DFT results

r2SCAN gives BaAuZn (space group P63/mmc) a smallest principal value of the plasma frequency tensor of 4.45 eV, an intraband plasma frequency maximised over crystal directions of 4.97 eV, a resistivity–mean free path product of 14.6 10⁻¹⁶ Ω m², a ρ × λ (best axis) of 14.4 10⁻¹⁶ Ω m², a ρλ along the worst axis of 14.8 10⁻¹⁶ Ω m² and a root-mean-square band velocity at E_F of 6.15 10⁵ m/s.

PBEsol predicts that Ta2AuAl3 (space group P63/mmc) has a smallest principal value of the plasma frequency tensor of 2.06 eV, an intraband plasma frequency maximised over crystal directions of 3.50 eV, an ω_p (E ∥ a) of 2.06 eV, a plasma frequency for light polarized along b of 2.06 eV, a c-axis plasma energy ħω_p of 3.50 eV and a root-mean-square band velocity at E_F of 4.07 10⁵ m/s.

r²SCAN+rVV10 predicts that Ru5Ir (space group P-62m) has a smallest principal value of the plasma frequency tensor of 7.22 eV, an intraband plasma frequency maximised over crystal directions of 8.37 eV, an ω_p (E ∥ a) of 7.22 eV, a plasma frequency for light polarized along b of 7.22 eV, a c-axis plasma energy ħω_p of 8.37 eV and a root-mean-square band velocity at E_F of 6.27 10⁵ m/s.

r2SCAN predicts that PdPtTe3 (space group R-3m) has a smallest principal value of the plasma frequency tensor of 2.72 eV, an intraband plasma frequency maximised over crystal directions of 4.46 eV, an ω_p (E ∥ a) of 4.46 eV, a plasma frequency for light polarized along b of 4.46 eV, a c-axis plasma energy ħω_p of 2.72 eV and a root-mean-square band velocity at E_F of 6.76 10⁵ m/s.

r2SCAN gives W5Al (space group Cmmm) a smallest principal value of the plasma frequency tensor of 3.16 eV, an intraband plasma frequency maximised over crystal directions of 4.46 eV, an ω_p (E ∥ a) of 4.46 eV, a plasma frequency for light polarized along b of 3.16 eV, a c-axis plasma energy ħω_p of 4.12 eV and a root-mean-square band velocity at E_F of 4.80 10⁵ m/s.

r2SCAN gives Ta2GaC MAX phase a smallest principal value of the plasma frequency tensor of 2.81 eV, an intraband plasma frequency maximised over crystal directions of 5.76 eV, an ω_p (E ∥ a) of 5.76 eV, a plasma frequency for light polarized along b of 5.76 eV, a c-axis plasma energy ħω_p of 2.81 eV and a root-mean-square band velocity at E_F of 5.92 10⁵ m/s.

r2SCAN gives YMg2In3 (space group Immm) a smallest principal value of the plasma frequency tensor of 2.96 eV, an intraband plasma frequency maximised over crystal directions of 3.68 eV, an ω_p (E ∥ a) of 2.96 eV, a plasma frequency for light polarized along b of 3.25 eV, a c-axis plasma energy ħω_p of 3.68 eV and a root-mean-square band velocity at E_F of 5.05 10⁵ m/s.

r2SCAN gives MgTaN2 (space group R-3m) a smallest principal value of the plasma frequency tensor of 2.86 eV, an intraband plasma frequency maximised over crystal directions of 6.71 eV, an ω_p (E ∥ a) of 6.71 eV, a plasma frequency for light polarized along b of 6.71 eV, a c-axis plasma energy ħω_p of 2.86 eV and a root-mean-square band velocity at E_F of 7.22 10⁵ m/s.

r2SCAN predicts that LaNiGe2 (space group Cmcm) has a smallest principal value of the plasma frequency tensor of 3.24 eV, an intraband plasma frequency maximised over crystal directions of 4.64 eV, an ω_p (E ∥ a) of 4.54 eV, a plasma frequency for light polarized along b of 3.24 eV, a c-axis plasma energy ħω_p of 4.64 eV and a root-mean-square band velocity at E_F of 5.36 10⁵ m/s.

r2SCAN gives LaNi4Rh (space group Cmmm) a smallest principal value of the plasma frequency tensor of 3.53 eV, an intraband plasma frequency maximised over crystal directions of 3.96 eV, an ω_p (E ∥ a) of 3.53 eV, a plasma frequency for light polarized along b of 3.62 eV, a c-axis plasma energy ħω_p of 3.96 eV and a root-mean-square band velocity at E_F of 3.18 10⁵ m/s.

r2SCAN gives Lu2C (space group R-3m) a smallest principal value of the plasma frequency tensor of 1.30 eV, an intraband plasma frequency maximised over crystal directions of 2.97 eV, an ω_p (E ∥ a) of 2.97 eV, a plasma frequency for light polarized along b of 2.97 eV, a c-axis plasma energy ħω_p of 1.30 eV and a root-mean-square band velocity at E_F of 3.43 10⁵ m/s.

r2SCAN gives Rb2LaNb2O7 (space group Cmcm) a smallest principal value of the plasma frequency tensor of 0.05 eV, an intraband plasma frequency maximised over crystal directions of 2.94 eV, an ω_p (E ∥ a) of 0.05 eV, a plasma frequency for light polarized along b of 2.87 eV, a c-axis plasma energy ħω_p of 2.94 eV and a root-mean-square band velocity at E_F of 5.66 10⁵ m/s.

r2SCAN predicts that Sc3TiN4 (space group Cmmm) has a smallest principal value of the plasma frequency tensor of 4.68 eV, an intraband plasma frequency maximised over crystal directions of 4.90 eV, an ω_p (E ∥ a) of 4.71 eV, a plasma frequency for light polarized along b of 4.68 eV, a c-axis plasma energy ħω_p of 4.90 eV and a root-mean-square band velocity at E_F of 7.37 10⁵ m/s.

r²SCAN+rVV10 gives Li2CuSn2 (space group I41/amd) a smallest principal value of the plasma frequency tensor of 4.74 eV, an intraband plasma frequency maximised over crystal directions of 5.35 eV, an ω_p (E ∥ a) of 5.35 eV, a plasma frequency for light polarized along b of 5.35 eV, a c-axis plasma energy ħω_p of 4.74 eV and a root-mean-square band velocity at E_F of 8.63 10⁵ m/s.